{"formula": "W3V2Ta", "sg": "P4/mmm", "case": "Nb_W center (next to 8 V and 6 W), 1 of 12 replaced", "xc": "DFT (PBEsol)", "substitution energy [eV]": 0.25}
{"formula": "Bi3In3S8", "sg": "R-3m", "case": "Cd_In center (6-fold site), 1 of 6 replaced", "xc": "DFT (PBEsol)", "substitution energy [eV]": -0.30}
{"formula": "RhV15", "sg": "Pm-3m", "case": "W_V center (site 4 of 4), 1 of 30 replaced", "xc": "hybrid DFT (HSE06)", "remark": "doubtful: the cells may differ in a second way, such as a distortion that only some of them made, so their differences needn't come from the stated change", "substitution energy [eV]": -0.22}
{"formula": "PdPt4Fe5", "sg": "P2/m", "case": "Al_Fe center (next to 4 Fe, 2 Pd and 6 Pt), 1 of 20 replaced", "xc": "DFT (PBEsol)", "remark": "doubtful", "substitution energy [eV]": -1.68}
{"formula": "Cu3AsS4", "sg": "P-43m", "case": "Sc substituting for As, 1 in 4", "xc": "SevenNet-l3i5 (machine-learned potential)", "substitution energy [eV]": -3.79}
{"formula": "M-type LuTaO4", "sg": "C2/c", "case": "Au substituting for Ta, 1 in 4", "xc": "DFT (PBEsol)", "substitution energy [eV]": 11.76}
{"formula": "A15 AlNb3", "case": "Bi_Nb center, 1 of 24 replaced", "xc": "DFT-LDA", "remark": "doubtful: it includes the strain energy of another functional's geometry", "substitution energy [eV]": 0.47}
{"formula": "RaS2", "sg": "C2/c", "case": "O_S center, 1 of 16 replaced", "xc": "hybrid DFT (HSE06)", "substitution energy [eV]": -0.30}
{"formula": "SrRhZnIn", "sg": "R3m", "case": "Pt substituting for Rh, 1 in 8", "xc": "r2SCAN+SOC", "remark": "doubtful: it includes the strain energy of another functional's geometry", "substitution energy [eV]": -0.80}
{"formula": "SnIn2MgAs4", "sg": "I-42m", "case": "Ge_In center, 1 of 10 replaced", "xc": "hybrid DFT (HSE06)", "substitution energy [eV]": 1.30}
{"formula": "Ir2Ga9", "sg": "Pc", "case": "Ge substituting for Ga (site 4 of 9), 1 in 36", "xc": "vdW-DF-cx", "remark": "doubtful: it includes the strain energy of another functional's geometry", "substitution energy [eV]": 0.25}
{"formula": "Cu3SbS4", "sg": "Pmn21", "case": "Bi substituting for Cu (site 1 of 2), 1 in 12", "xc": "GAM", "remark": "doubtful: it includes the strain energy of another functional's geometry", "substitution energy [eV]": 0.80}
{"formula": "Ga2NiO4", "sg": "Imma", "case": "P_O center (next to 3 Ga and 1 Ni), 1 of 16 replaced", "xc": "DFT (r2SCAN)", "remark": "not the ground state", "substitution energy [eV]": 6.09}
{"formula": "Bi3Se4", "sg": "R-3m", "case": "S_Se center (6-fold site), 1 of 16 replaced", "xc": "rVV10", "substitution energy [eV]": -0.17}
{"formula": "Pd2Ge", "sg": "P31m", "case": "As_Ge center (site 2 of 2), 1 of 9 replaced", "xc": "hybrid DFT (HSE06)", "remark": "doubtful: it includes the strain energy of another functional's geometry", "substitution energy [eV]": 0.34}
{"formula": "Cu3Au-type SnNi3", "case": "Lu_Sn center, 1 of 8 replaced", "xc": "DFT (r2SCAN)", "substitution energy [eV]": -0.45}
{"formula": "Y6P3TeSe2", "sg": "P-1", "case": "As_P center (site 2 of 2), 1 of 9 replaced", "xc": "DFT (PBEsol)", "substitution energy [eV]": 0.29}
{"formula": "In2ZnS2Se2", "sg": "P1", "case": "P_Se center (site 2 of 2), 1 of 10 replaced", "xc": "r2SCAN+D4", "remark": "doubtful: it includes the strain energy of another functional's geometry", "substitution energy [eV]": 1.97}
{"formula": "Pd2SeS3", "sg": "P2_1", "case": "As_Se center, 1 of 4 replaced", "xc": "MS0", "remark": "doubtful: it includes the strain energy of another functional's geometry", "substitution energy [eV]": 0.61}
{"formula": "cubic perovskite BaNbO3", "sg": "Pm-3m", "case": "Na substituting for Nb, 1 in 8", "xc": "rMS-RPBEl", "remark": "doubtful: it includes the strain energy of another functional's geometry", "substitution energy [eV]": 0.02}
{"formula": "In4Y3", "sg": "R-3", "case": "Zn_In center (8-fold site), 1 of 16 replaced", "xc": "PET-OMAD-S (machine-learned potential)", "substitution energy [eV]": 0.29}
{"formula": "In4IrBa", "sg": "Pmma", "case": "Pb_In center (next to 2 Ir), 1 of 16 replaced", "xc": "DFT (PBEsol)", "substitution energy [eV]": 0.66}
{"formula": "Co2UGe2", "sg": "I4/mmm", "case": "Ni_Co center, 1 of 10 replaced", "xc": "MACE-MPA-0 (machine-learned potential)", "substitution energy [eV]": -0.05}
{"formula": "PdZr2Ge2", "sg": "C2/m", "case": "Si_Ge center (next to 1 Ge, 3 Pd and 5 Zr), 1 of 12 replaced", "xc": "DFT (PBEsol)", "substitution energy [eV]": -0.45}
{"formula": "Y3NiAlS7", "sg": "P63", "case": "As substituting for S (site 3 of 3), 1 in 14", "xc": "DFT (PBEsol)", "substitution energy [eV]": 1.67}
{"formula": "ZnAuTi4", "sg": "P4/mmm", "case": "W_Ti center (next to 8 Ti and 4 Zn), 1 of 16 replaced", "xc": "WC", "remark": "doubtful: it includes the strain energy of another functional's geometry", "substitution energy [eV]": 0.98}
{"formula": "Sn2Ge5Se2Te5", "sg": "Cm", "case": "I_Se center (next to 6 Ge), 1 of 6 replaced", "xc": "TM", "remark": "doubtful: it includes the strain energy of another functional's geometry", "substitution energy [eV]": 0.72}
{"formula": "CoLaC2", "sg": "Cc", "case": "Mn_Co center, 1 of 8 replaced", "xc": "BEEF-vdW", "substitution energy [eV]": 0.56}
{"formula": "Al2Mo3NbC2", "sg": "P3m1", "case": "Ge_Al center (next to 6 Al, 3 Mo and 3 Nb), 1 of 8 replaced", "xc": "DFT (r2SCAN)", "substitution energy [eV]": 0.59}
{"formula": "SrBaCl4", "sg": "R-3m", "case": "I_Cl center (10-fold site), 1 of 16 replaced", "xc": "MACE-MPA-0 (machine-learned potential)", "substitution energy [eV]": 1.43}
{"formula": "orthorhombic MgSiN2", "case": "Be_Mg center, 1 of 8 replaced", "xc": "hybrid DFT (HSE06)", "substitution energy [eV]": 0.52}
{"formula": "Y5As3", "sg": "P-31m", "case": "Si_As center, 1 of 18 replaced", "xc": "hybrid DFT (HSE06)", "substitution energy [eV]": 1.12}